We ran PBEsol on L12 TiPt3 (remark: doubtful) and found that its DOS within ~0.2 eV of EF is 0.365 states/eV per atom and its mean Fermi speed is 2.660 10⁵ m/s.
When tetragonal thorium diantimonide (ThSb2) (No. 129) ((110)-plane biaxial strain: -0.75%) is calculated with r²SCAN, the DOS within ~0.2 eV of EF is 0.357 states/eV per atom, the E_strained − E_unstrained is 1.890 meV atom⁻¹ and the half-trace of the in-plane stress tensor (compression negative) is -1.307 GPa.
When orthorhombic ordered Ta0.25Nb0.75N (No. 25) ((001)-plane biaxial strain: -1.5%) is calculated with PBEsol, the DOS within ~0.2 eV of EF is 0.196 states/eV per atom, the E_strained − E_unstrained is 10.82 meV atom⁻¹ and the half-trace of the in-plane stress tensor (compression negative) is -11.29 GPa.
When TiSnTe4 (P2/m) is calculated with PBE, the DOS within ~0.2 eV of EF is 0.517 states/eV per atom.
When orthorhombic W2MoSi6 (No. 69) (ε_[010] = +1.6%, uniaxial) is calculated with r²SCAN, the DOS within ~0.2 eV of EF is 0.077 states/eV per atom.
We ran PBEsol on Bi2GaInSe6 (P-6m2) (remark: doubtful) and found that its DOS within ~0.2 eV of EF is 0.094 states/eV per atom.
When rhombohedral PtFe (No. 166) ([0001], [1-100] shear strain component = +4.5%) is calculated with PBEsol, the DOS within ~0.2 eV of EF is 0.840 states/eV per atom, the mean Fermi speed is 4.196 10⁵ m/s, the near-EF spin polarization is -54.14 % and the maximum spin magnetic moment on a single atom is 2.935 μB. In the lab, unstrained PtFe (chemically ordered) shows an ordered moment of 2.8 μB (for Fe, neutron diffraction).
When orthorhombic Co2PdNi (No. 65) is calculated with PBEsol, the DOS within ~0.2 eV of EF is 1.139 states/eV per atom, the mean Fermi speed is 3.090 10⁵ m/s, the near-EF spin polarization is -75.15 % and the maximum spin magnetic moment on a single atom is 1.756 μB.